DFT results

SbAlN2 (Cm)
functional: DFT-PBEsol
mean distance from the Sb site to its 4 nearest neighbours: 2.351 Å

In2GaAl3Sb3As3 (Cm)
functional: DFT (r2SCAN)
mean distance from the Sb site to its 4 nearest neighbours: 2.686 Å

Ga5AlN5Sb (Cm)
functional: DFT-PBE
mean distance from the Sb site to its 4 nearest neighbours: 2.812 Å

InGaAlSb3 (Cm)
functional: DFT-PBE
mean distance from the Sb site to its 4 nearest neighbours: 2.754 Å

GaAl2N2Sb (P21)
functional: DFT-PBE
mean distance from the Sb site to its 4 nearest neighbours: 2.672 Å

ordered Ga0.4Al0.6Sb0.4As0.6 (Cm)
functional: DFT-PBEsol
mean distance from the Sb site to its 4 nearest neighbours: 2.630 Å

AlGa3Sb3As (Cm)
functional: DFT (r2SCAN)
mean distance from the Sb site to its 4 nearest neighbours: 2.646 Å

B2SbAs (Pm)
functional: DFT (r2SCAN)
mean distance from the Sb site to its 4 nearest neighbours: 2.233 Å